Computed values

Q: What does r²SCAN+U give for Cs2NaCeF6 (Fm-3m)?
A: The calculated density is 4.62 g/cm3 and the energy relative to the most stable decomposition products is 3 meV atom⁻¹.

Q: What does r2SCAN give for ZrIrAs (P63mc)?
A: The bulk modulus B is 165 GPa.

Q: What does r²SCAN+D4 give for the trigonal H1 Sb1 Si1 (101̄1) surface (No. 164)?
A: The surface formation energy is 0.29 J/m^2.

Task: estimate the r²SCANh result for Ge23N32Te (R-3m).
Answer: calculated band gap 1.04 eV

Task: estimate the r²SCAN+rVV10 result for SrCaGe (Pnma).
Answer: calculated density 3.69 g/cm3, energy relative to the most stable decomposition products -32 meV atom⁻¹ and cohesive energy (E_coh) 3.49 eV/atom

Q: What does r2SCAN give for the tetragonal La1 Rh2 Si2 (105) surface (No. 139)?
A: The surface formation energy is 1.50 J/m^2.

Q: What does r²SCAN+U give for rhombohedral Ba3 Ni1 O4 (No. 148)?
A: The particle elongation (Gibbs–Wulff construction) is 1, the flatness of the equilibrium crystal shape is 1.24, the fractional area of the dominant set of symmetry-equivalent faces on the Wulff polyhedron is 23 %, the weighted surface energy of the Wulff shape is 0.68 J/m^2, the energy of formation of a 5 nm nanocrystal is -2.303 eV/atom and the particle sphericity from the Wulff construction is 0.93.

Task: estimate the r2SCAN result for tetragonal Ga2 Li1 N4 P1 (No. 82).
Answer: calculated density 4.78 g/cm3, energy relative to the most stable decomposition products 63 meV atom⁻¹ and cohesive energy (E_coh) 4.47 eV/atom

Task: estimate the r2SCAN result for a (001) slab of tetragonal Na₃TaS₄ (sodium tetrathiotantalate) (No. 114).
Answer: surface formation energy 0.28 J/m^2

Task: estimate the r²SCAN+U result for tetragonal Mg6 O8 V1 (No. 139).
Answer: magnetization M 0.00 μB/atom

Task: estimate the r2SCAN result for tetragonal Ge1 O8 Pb1 Zr2 (No. 121).
Answer: volume 11.4 Å^3/atom

Q: What does the study of a defect in HSE06 (with r²SCAN's lattice and size correction) give for the oxygen vacancy in rhombohedral Au1 O2 Sc1 (No. 166)?
A: The donor level below the CBM (HSE06) is 2.93 eV and the distance of the deepest V_O transition level from the closest band edge in HSE06 is 0.02 eV.

Task: estimate the r2SCAN result for Nb3MoN5 (Cm).
Answer: largest local moment 0.46 Bohr magnetons, net magnetization 0.00 T, magnitude of the spin polarisation of the Fermi-level density of states 0.00 % and FM stabilisation energy against the most favourable competing order -18 meV per magnetic atom

Q: What does r²SCAN+U give for rhombohedral BiNiO₃ (bismuth nickelate) (No. 146)?
A: The bulk modulus B is 137 GPa.

Task: estimate the r2SCAN result for triclinic Ag3 Nb4 O12 (No. 2).
Answer: calculated density 5.89 g/cm3, energy relative to the most stable decomposition products 37 meV atom⁻¹ and cohesive energy (E_coh) 5.75 eV/atom

Q: What does r2SCAN give for the tetragonal Hf1 Rh2 Sn1 (213) surface (No. 139)?
A: The surface formation energy is 1.69 J/m^2.